Task: estimate the r2SCAN with HSE06 band edges result for Ir_{Zr} in t-zirconium(IV) oxide (dopant-favourable growth limit, (Δμ_Ir, Δμ_Zr) = (-0.66, -8.96) eV with respect to the elements) (remark: an unsure finite-size correction; not checked against measurements).
Answer: formation energy at the VBM for charge state +7 -7.88 eV

Task: estimate the r2SCAN with HSE06 band edges + a hydrogenic model with r2SCAN's band mass result for B on Si's site in diamond cubic Si (Fd-3m) (in the growth that favours it most, with chemical potentials relative to the elements of -0.06 eV for B and 0 eV for Si) (remark: not checked against measurements).
Answer: formation energy at the VBM for charge state 0 1.29 eV

Q: What does r2SCAN with HSE06 band edges give for Ti_{Ge} in rutile germanium(IV) oxide (dopant-favourable growth limit, (Δμ_Ti, Δμ_Ge) = (-4.55, 0) eV with respect to the elements) (remark: not checked against measurements)?
A: The formation energy at the VBM for charge state 0 is 0.39 eV, the formation energy at the VBM for charge state -1 is 4.38 eV and the formation energy with the Fermi level at midgap is 0.39 eV.

Task: estimate the r2SCAN with HSE06 band edges result for W_{Al} in B3 aluminum monophosphide (dopant-favourable growth limit, (Δμ_W, Δμ_Al) = (-0.43, -1.08) eV with respect to the elements) (remark: not checked against measurements).
Answer: formation energy at the VBM for charge state +2 1.35 eV, formation energy at the VBM for charge state +1 1.52 eV, formation energy at the VBM for charge state 0 3.30 eV, formation energy at the VBM for charge state -1 5.51 eV, formation energy at the VBM for charge state -2 8.51 eV and formation energy with the Fermi level at midgap 2.66 eV

Q: What does r2SCAN with HSE06 band edges + a polaron self-interaction correction give for Y_{Ga} in GaAl7N8 (#8) (ordered alloy, under the most favorable growth conditions for the defect, Δμ_Y = -2.89 eV and Δμ_Ga = -0.27 eV relative to the elemental phases) (remark: not checked against measurements)?
A: The formation energy at the VBM for charge state +1 is 1.80 eV.

Task: estimate the r2SCAN with HSE06 band edges result for Ta_{i} in α-trisilicon tetranitride (#159) (at the chemical-potential limit giving the lowest formation energy, Δμ(Ta) = -0.8 eV (elemental reference)) (remark: a lower state may be missing; the defect may not keep this charge in a larger cell; an unsure finite-size correction; not checked against measurements).
Answer: formation energy at the VBM for charge state +5 -1.06 eV

Task: estimate the r2SCAN with HSE06 band edges result for Zn_{Sc} in ScAl7N8 (#8) (ordered alloy, under the most favorable growth conditions for the defect, Δμ_Zn = 0 eV and Δμ_Sc = -3.33 eV relative to the elemental phases) (remark: the host itself is unstable; the chemical potentials are unsure; not checked against measurements).
Answer: formation energy at the VBM for charge state +2 1.67 eV, formation energy at the VBM for charge state -1 2.68 eV, formation energy at the VBM for charge state -2 8.64 eV and formation energy with the Fermi level at midgap 0.00 eV

Task: estimate the r2SCAN with HSE06 band edges result for In_{C} in 4H-carborundum (#186) (Wyckoff 2b site with 4 Si neighbours, mean distance 1.88 Å, under the most favourable growth conditions, Δμ_In = 0 eV and Δμ_C = -0.59 eV relative to the elemental phases) (remark: not converged with the cell's size; the defect may not keep this charge in a larger cell; an unsure finite-size correction; not checked against measurements).
Answer: formation energy at the VBM for charge state +5 5.71 eV

Q: What does r2SCAN with HSE06 band edges give for Al_{i} in tungstia (#14) (at the chemical-potential limit giving the lowest formation energy, Δμ(Al) = -4.81 eV (elemental reference)) (remark: a lower state may be missing; not checked against measurements)?
A: The formation energy at the VBM for charge state +3 is -6.70 eV and the formation energy with the Fermi level at midgap is -2.04 eV.

Q: What does r2SCAN with HSE06 band edges give for Fe_{Ge} in diamond-cubic germanium (#227) (dopant-favourable growth limit, (Δμ_Fe, Δμ_Ge) = (-0.11, 0) eV with respect to the elements) (remark: an unsure finite-size correction; the defect may not keep this charge in a larger cell; not checked against measurements)?
A: The formation energy at the VBM for charge state -3 is 4.32 eV.

Task: estimate the HSE06 result for Cu_{Ga} in alpha-gallium sesquioxide (#167) (chemical potentials referenced to the elemental phases) (remark: not checked against measurements).
Answer: formation energy at the VBM for charge state -2 10.92 eV

Task: estimate the r2SCAN+rVV10 with HSE06 band edges result for Ca_{Mo} in 2H-moly disulfide (dopant-favourable growth limit, (Δμ_Ca, Δμ_Mo) = (-4.95, -2.97) eV with respect to the elements) (remark: an unsure finite-size correction; not checked against measurements).
Answer: formation energy at the VBM for charge state -3 7.51 eV

Q: What does r2SCAN with HSE06 band edges give for Sn_{Si} in alpha-quartz silicon(IV) oxide (dopant-favourable growth limit, (Δμ_Sn, Δμ_Si) = (0, -3.45) eV with respect to the elements) (remark: not converged with the cell's size; not checked against measurements)?
A: The formation energy at the VBM for charge state 0 is 1.62 eV, the formation energy at the VBM for charge state -1 is 7.73 eV, the formation energy at the VBM for charge state -2 is 13.99 eV and the formation energy with the Fermi level at midgap is 1.62 eV.

Q: What does r2SCAN with HSE06 band edges + a hydrogenic model with r2SCAN's band mass give for interstitial Li in BN (F-43m) (in the growth that favours it most, with chemical potentials relative to the elements of -0.26 eV for Li) (remark: a lower state may be missing; not checked against measurements)?
A: The formation energy at the VBM for charge state 0 is 7.51 eV.

Task: estimate the r2SCAN with HSE06 band edges + a hydrogenic model with r2SCAN's band mass result for Mg on Cu's site in Cu2O (Pn-3m) (in the growth that favours it most, with chemical potentials relative to the elements of -4.38 eV for Mg and 0 eV for Cu) (remark: not checked against measurements).
Answer: formation energy at the VBM for charge state 0 3.46 eV

Task: estimate the r2SCAN with HSE06 band edges result for C_{Zr} in hafnium zirconate (#65) (dopant-favourable growth limit, (Δμ_C, Δμ_Zr) = (-1.89, -9.04) eV with respect to the elements) (remark: the host itself is unstable; the chemical potentials are unsure; not checked against measurements).
Answer: formation energy at the VBM for charge state +4 -0.65 eV, formation energy at the VBM for charge state +3 0.39 eV, formation energy at the VBM for charge state 0 2.53 eV, formation energy at the VBM for charge state -1 7.69 eV, formation energy at the VBM for charge state -2 11.15 eV and formation energy with the Fermi level at midgap 2.53 eV

Q: What does r2SCAN with HSE06 band edges give for Zn_{Nb} in ferroelectric lithium metaniobate (dopant-favourable growth limit, (Δμ_Zn, Δμ_Nb) = (-2.19, -7.72) eV with respect to the elements) (remark: the defect may not keep this charge in a larger cell; not checked against measurements)?
A: The formation energy at the VBM for charge state -5 is 20.00 eV.

Q: What does r2SCAN+rVV10 with HSE06 band edges give for interstitial Cr in α-GeTe (R3m) (in the growth that favours it most, with chemical potentials relative to the elements of -1.27 eV for Cr) (remark: a lower state may be missing; not checked against measurements)?
A: The formation energy at the VBM for charge state +2 is 1.95 eV, the formation energy at the VBM for charge state +1 is 2.05 eV, the formation energy at the VBM for charge state 0 is 2.75 eV and the formation energy with the Fermi level at midgap is 2.41 eV.

Task: estimate the r2SCAN with HSE06 band edges result for Ru_{i} in B-ditantalum pentoxide (at the chemical-potential limit giving the lowest formation energy, Δμ(Ru) = 0 eV (elemental reference)) (remark: a lower state may be missing; not checked against measurements).
Answer: formation energy at the VBM for charge state +3 -6.59 eV, formation energy at the VBM for charge state +2 -4.40 eV, formation energy at the VBM for charge state 0 3.60 eV and formation energy with the Fermi level at midgap 0.34 eV

Q: What does r2SCAN with HSE06 band edges give for Nb_{Si} in sinoite (disilicon dinitride oxide) (dopant-favourable growth limit, (Δμ_Nb, Δμ_Si) = (-1.63, -1.69) eV with respect to the elements) (remark: the defect may not keep this charge in a larger cell; an unsure finite-size correction; not checked against measurements)?
A: The formation energy at the VBM for charge state -4 is 27.14 eV.

Q: What does r2SCAN+rVV10 with HSE06 band edges + a hydrogenic model with r2SCAN's band mass give for C_{P} in zincblende indium monophosphide (dopant-favourable growth limit, (Δμ_C, Δμ_P) = (0, -0.71) eV with respect to the elements) (remark: not checked against measurements)?
A: The formation energy at the VBM for charge state 0 is 3.07 eV.

Task: estimate the r2SCAN with HSE06 band edges result for Fe_{Al} in YAl3N4 (#8) (ordered alloy, 2a site coordinated by 4 N at an average distance of 1.96 Å, under the growth conditions most favorable for this defect, Δμ_Fe = 0 eV and Δμ_Al = -2.23 eV relative to the elemental phases) (remark: the host itself is unstable; the chemical potentials are unsure; not checked against measurements).
Answer: formation energy at the VBM for charge state +3 -0.67 eV, formation energy at the VBM for charge state +2 -0.61 eV, formation energy at the VBM for charge state +1 -0.08 eV, formation energy at the VBM for charge state 0 0.70 eV, formation energy at the VBM for charge state -1 3.36 eV and formation energy at the VBM for charge state -2 7.07 eV

Q: What does r2SCAN with HSE06 band edges give for Ag_{Sn} in dizinc stannate (#91) (dopant-favourable growth limit, (Δμ_Ag, Δμ_Sn) = (0, -3.41) eV with respect to the elements) (remark: an unsure finite-size correction; not checked against measurements)?
A: The formation energy at the VBM for charge state -3 is 11.72 eV.

Q: What does r2SCAN with HSE06 band edges give for P_{Ca} in fluorite calcium difluoride (dopant-favourable growth limit, (Δμ_P, Δμ_Ca) = (0, -5.93) eV with respect to the elements) (remark: not checked against measurements)?
A: The formation energy at the VBM for charge state +2 is -4.54 eV, the formation energy at the VBM for charge state +1 is -1.59 eV, the formation energy at the VBM for charge state 0 is 3.98 eV, the formation energy at the VBM for charge state -1 is 10.26 eV, the formation energy at the VBM for charge state -2 is 17.00 eV and the formation energy with the Fermi level at midgap is 3.14 eV.